Computed values

Within r2SCAN, orthorhombic Ir5VTi4 [Pmmm] is found to have a density of electronic states at εF of 0.56 per eV per atom.

Within r2SCAN, tetragonal Pd8Mg [I4/mmm] is found to have a density of electronic states at εF of 1.35 per eV per atom.

cubic PdYbH3 [Pm-3m] was studied in r2SCAN, where its density of electronic states at εF equals 0.26 per eV per atom.

Within r2SCAN, orthorhombic NbTaP [Pnma] is found to have a density of electronic states at εF of 0.50 per eV per atom.

tetragonal Sn2InMg2 [P4/mbm] was studied in r2SCAN, where its density of electronic states at εF equals 0.34 per eV per atom.

Within r2SCAN, orthorhombic ordered NiSn0.5Ge0.5 [Pbcm] is found to have a density of electronic states at εF of 0.49 per eV per atom.

hexagonal AlGaMg [P-6m2] was studied in r2SCAN, where its density of electronic states at εF equals 0.32 per eV per atom.

Within r2SCAN, monoclinic CuAgSe2 [C2/m] is found to have a density of electronic states at εF of 0.24 per eV per atom.

Within r2SCAN, tetragonal Cu12Ca [I4/mmm] is found to have a density of electronic states at εF of 0.31 per eV per atom.

Within r2SCAN, trigonal Pd2RhMg6 [P-3m1] is found to have a density of electronic states at εF of 0.41 per eV per atom.

tetragonal Ir4YSi2 [P42/mnm] was studied in r2SCAN, where its density of electronic states at εF equals 0.45 per eV per atom.

tetragonal CuAgRb2Cl6 [I4/mmm] was studied in r2SCAN+U+rVV10, where its density of electronic states at εF equals 0.17 per eV per atom.

hexagonal Cu2Si [P-62m] was studied in r2SCAN, where its density of electronic states at εF equals 0.22 per eV per atom.

Within r2SCAN, tetragonal Rh5NbSc4 [P4/mmm] is found to have a density of electronic states at εF of 0.59 per eV per atom.

rhombohedral Rh3Sr2Si [R-3m] was studied in r2SCAN, where its density of electronic states at εF equals 0.46 per eV per atom.

Within r2SCAN, monoclinic AuPd3Ta [C2/m] is found to have a density of electronic states at εF of 0.40 per eV per atom.

Ba2Co2As2N [P-1] was studied in r2SCAN, where its density of electronic states at εF equals 0.34 per eV per atom.

triclinic Cu2AgGeF8 [P-1] was studied in r2SCAN+U, where its density of electronic states at εF equals 0.44 per eV per atom.

Within r2SCAN+U, cubic manganic fluoride [Pm-3m] is found to have a density of electronic states at εF of 0.13 per eV per atom.

Zr2Ni3CuIn2 [P3m1] was studied in r2SCAN, where its density of electronic states at εF equals 0.52 per eV per atom.

Within r2SCAN, orthorhombic Ir3NiLa4 [Pmm2] is found to have a density of electronic states at εF of 0.44 per eV per atom.

Within r2SCAN, orthorhombic Ga9Pt2Y3 [Immm] is found to have a density of electronic states at εF of 0.28 per eV per atom.

Within r2SCAN, VWMo14 [Cmmm] is found to have a density of electronic states at εF of 0.50 per eV per atom.

Within r2SCAN+rVV10, triclinic VCr3Te8 [P-1] is found to have a density of electronic states at εF of 0.40 per eV per atom.